When a Be_{C} center in 4H-silicon carbide (4H, C(k) site, q = -2, defect concentration 1×10²⁰ cm⁻³, T = 300 K, RTA, free-carrier scattering neglected) is calculated with HSE06 (partly with r²SCAN force constants) + T-matrix and Boltzmann transport (remark: the same calculation in r2SCAN missed its lab check on dopants that give free carriers; the defect's scattering is probably a little low; the change in the bonds probably reaches beyond the atoms calculated), the phonon frequency at 50% cumulative lattice thermal conductivity is 3.8 THz and the phonon mean free path Λ corresponding to a normalized cumulative thermal conductivity of 50% is 1000 nm.
When a Ta_{i} center in wurtzite aluminum nitride (charge state +5, free-carrier scattering neglected, defect concentration 1 × 10²⁰ cm⁻³, T = 300 K, RTA) is calculated with r²SCAN + T-matrix and Boltzmann transport (remark: this method missed its lab check on dopants that give free carriers; the defect's scattering is probably a little low), the phonon frequency at 50% cumulative lattice thermal conductivity is 4.2 THz and the phonon mean free path Λ corresponding to a normalized cumulative thermal conductivity of 50% is 92 nm.
When a Sc_{Mg} center in magnesium oxide (MgO) [Fm-3m, no. 225] (charge state +1, free-carrier scattering neglected, defect concentration 1 × 10²⁰ cm⁻³, T = 300 K, RTA) is calculated with r²SCAN + T-matrix and Boltzmann transport (remark: this method missed its lab check on dopants that give free carriers; the defect's scattering is probably a little low), the phonon frequency at 50% cumulative lattice thermal conductivity is 6.2 THz and the phonon mean free path Λ corresponding to a normalized cumulative thermal conductivity of 50% is 38 nm.
We ran HSE06 (partly with r²SCAN force constants) + T-matrix and Boltzmann transport on a Ni_{i} center in cubic indium phosphide [F-43m, no. 216] (charge state 0, defect concentration 1×10²⁰ cm⁻³, T = 300 K, within the RTA) (remark: the same calculation in r2SCAN missed its lab check; rough, as an atom is too loosely held to be harmonic) and found that its phonon frequency at 50% cumulative lattice thermal conductivity is 0.90 THz and its phonon mean free path Λ corresponding to a normalized cumulative thermal conductivity of 50% is 610 nm.
When a W_{B} center in boron nitride (BN) [F-43m, no. 216] (uncharged, spin moment 1 μB per defect, 1e20 defects per cm³, 300 K, single-mode relaxation time approximation) is calculated with HSE06 (partly with r²SCAN force constants) + T-matrix and Boltzmann transport (remark: the same calculation in r2SCAN missed its lab check; leaves out scattering by the defect's spin or reorientation; from a small supercell, whose images affect the defect strongly; the force constants are rough), the phonon frequency at 50% cumulative lattice thermal conductivity is 12 THz and the phonon mean free path Λ corresponding to a normalized cumulative thermal conductivity of 50% is 84 nm.
We ran PBEsol (partly with r²SCAN force constants) + T-matrix and Boltzmann transport on Al on B's site in zinc-blende BP [F-43m] (neutral, 1e20 defects/cm³, 300 K, relaxation-time approximation) (remark: the same calculation in r2SCAN missed its lab check) and found that its phonon frequency at 50% cumulative lattice thermal conductivity is 3.5 THz and its phonon mean free path Λ corresponding to a normalized cumulative thermal conductivity of 50% is 970 nm.
We ran PBEsol (partly with r²SCAN force constants) + T-matrix and Boltzmann transport on interstitial B in C [Fd-3m] (charge -1, no free-carrier scattering, 1e20 defects/cm³, 300 K, relaxation-time approximation) (remark: the same calculation in r2SCAN missed its lab check on dopants that give free carriers; from a small supercell, whose images affect the defect strongly) and found that its phonon frequency at 50% cumulative lattice thermal conductivity is 5.8 THz and its phonon mean free path Λ corresponding to a normalized cumulative thermal conductivity of 50% is 1800 nm.
When a Zn_{i} center in zincblende aluminum arsenide [F-43m, no. 216] (charge state +2, free-carrier scattering neglected, defect concentration 1 × 10²⁰ cm⁻³, T = 300 K, RTA) is calculated with r²SCAN + T-matrix and Boltzmann transport (remark: this method missed its lab check on dopants that give free carriers; the defect's scattering is probably a little low), the phonon frequency at 50% cumulative lattice thermal conductivity is 1.5 THz and the phonon mean free path Λ corresponding to a normalized cumulative thermal conductivity of 50% is 420 nm.
We ran HSE06 (partly with r²SCAN force constants) + T-matrix and Boltzmann transport on a Li_{i} center in zincblende indium arsenide (charge state +1, free-carrier scattering neglected, defect concentration 1 × 10²⁰ cm⁻³, T = 300 K, RTA) (remark: the same calculation in r2SCAN missed its lab check on dopants that give free carriers; the defect's scattering is probably a little low) and found that its phonon frequency at 50% cumulative lattice thermal conductivity is 1.1 THz and its phonon mean free path Λ corresponding to a normalized cumulative thermal conductivity of 50% is 460 nm.
When Sb on Ge's site in rutile GeO2 [P42/mnm] (charge +1, no free-carrier scattering, 1e20 defects/cm³, 300 K, relaxation-time approximation) is calculated with PBEsol (partly with r²SCAN force constants) + T-matrix and Boltzmann transport (remark: the same calculation in r2SCAN missed its lab check on dopants that give free carriers; the defect's scattering is probably a little low), the phonon frequency at 50% cumulative lattice thermal conductivity is 3.9 THz and the phonon mean free path Λ corresponding to a normalized cumulative thermal conductivity of 50% is 58 nm.
When interstitial Zn in bixbyite In2O3 [Ia-3] (charge +2, no free-carrier scattering, 1e20 defects/cm³, 300 K, relaxation-time approximation) is calculated with PBEsol (partly with r²SCAN force constants) + T-matrix and Boltzmann transport (remark: the same calculation in r2SCAN missed its lab check on dopants that give free carriers; the defect's scattering is probably a little low), the phonon frequency at 50% cumulative lattice thermal conductivity is 1.1 THz and the phonon mean free path Λ corresponding to a normalized cumulative thermal conductivity of 50% is 150 nm.
When a vacancy on O's site in ZnInGaO4 [R3m] (ordered model, (1 Ga + 3 Zn)-coordinated O site, neutral, 1e20 defects/cm³, 300 K, relaxation-time approximation) is calculated with PBEsol (partly with r²SCAN force constants) + T-matrix and Boltzmann transport (remark: the same calculation in r2SCAN missed its lab check; the real, disordered material conducts heat much less well; a lower structure may have been missed; this charge state may not be the stable one), the phonon frequency at 50% cumulative lattice thermal conductivity is 1.3 THz and the phonon mean free path Λ corresponding to a normalized cumulative thermal conductivity of 50% is 220 nm.
We ran PBEsol (partly with r²SCAN force constants) + T-matrix and Boltzmann transport on Sn on B's site in cubic BAs [F-43m] (charge +1, no free-carrier scattering, 1e20 defects/cm³, 300 K, relaxation-time approximation) (remark: the same calculation in r2SCAN missed its lab check on dopants that give free carriers; from a small supercell, whose images affect the defect strongly) and found that its phonon frequency at 50% cumulative lattice thermal conductivity is 4.2 THz and its phonon mean free path Λ corresponding to a normalized cumulative thermal conductivity of 50% is 220 nm.
We ran HSE06 (partly with r²SCAN force constants) + T-matrix and Boltzmann transport on a Pb_{Si} center in zincblende GeSi [F-43m, no. 216] (RTA, T = 300 K, defect concentration 1×10²⁰ cm⁻³, charge state 0, ordered model) (remark: the same calculation in r2SCAN missed its lab check; the real, disordered material conducts heat much less well) and found that its phonon frequency at 50% cumulative lattice thermal conductivity is 2.6 THz and its phonon mean free path Λ corresponding to a normalized cumulative thermal conductivity of 50% is 110 nm.
When a F_{O} center in alpha-gallium(III) oxide [R-3c, no. 167] (charge state +1, free-carrier scattering neglected, defect concentration 1 × 10²⁰ cm⁻³, T = 300 K, RTA) is calculated with r²SCAN + T-matrix and Boltzmann transport (remark: this method missed its lab check on dopants that give free carriers; the defect's scattering is probably a little low), the phonon frequency at 50% cumulative lattice thermal conductivity is 2.6 THz and the phonon mean free path Λ corresponding to a normalized cumulative thermal conductivity of 50% is 68 nm.
When a Co_{Al} center in zincblende aluminum phosphide (charge state -1, 3 unpaired electrons, free-carrier scattering neglected, defect concentration 1 × 10²⁰ cm⁻³, T = 300 K, RTA) is calculated with PBEsol (partly with r²SCAN force constants) + T-matrix and Boltzmann transport (remark: the same calculation in r2SCAN missed its lab check on dopants that give free carriers; the defect's scattering is probably a little low; leaves out scattering by the defect's spin or reorientation), the phonon frequency at 50% cumulative lattice thermal conductivity is 2.3 THz and the phonon mean free path Λ corresponding to a normalized cumulative thermal conductivity of 50% is 290 nm.